1. SrCaMgP2, (110) film, about 8 Å thick (on the ordered crystal's own axes), with Hg for the outermost Ca: GGA-PBEsol mean distance to the nearest neighbour 2.615 Å, height between the outermost atoms 6.907 Å, distance from a replaced site to the nearest atom of the rest of the film 2.449 Å
2. monoclinic IrSiTe (space group P21/c), (010)-oriented surface, 12.5 Å thick film: HSE mean distance to the nearest neighbour 2.414 Å, distance between the film's outermost nuclei 11.09 Å, shortest distance between two atoms 2.257 Å
3. orthorhombic CdSe (space group Pmmn), (100)-oriented surface, 8.6 Å thick film: HSE mean distance to the nearest neighbour 2.614 Å, distance between the film's outermost nuclei 6.940 Å, shortest distance between two atoms 2.581 Å
4. rhombohedral Zn3Rh4Mg (space group R-3m), (11-20)-oriented surface, 10.6 Å thick film: r²SCAN mean distance to the nearest neighbour 2.563 Å, distance between the film's outermost nuclei 8.863 Å, shortest distance between two atoms 2.529 Å
5. Y2PtIn (space group P4/mmm), (110) surface, 10.0 Å film: r²SCAN mean distance to the nearest neighbour 2.961 Å, distance between the film's outermost nuclei 7.574 Å, shortest distance between two atoms 2.798 Å
6. monoclinic Zn3Cd2Se2Te3 (space group Cm), (010)-oriented surface, 6.4 Å thick film: HSE mean distance to the nearest neighbour 2.545 Å, distance between the film's outermost nuclei 4.753 Å, shortest distance between two atoms 2.398 Å
7. monoclinic Mo3Ti4 (space group Cm), (010)-oriented surface, 7.9 Å thick film: r²SCAN mean distance to the nearest neighbour 2.580 Å, distance between the film's outermost nuclei 6.266 Å, shortest distance between two atoms 2.452 Å
8. hexagonal PtAs (space group P63/mmc), (10-10)-oriented surface, 10.1 Å thick film: r²SCAN mean distance to the nearest neighbour 2.568 Å, distance between the film's outermost nuclei 8.605 Å, shortest distance between two atoms 2.549 Å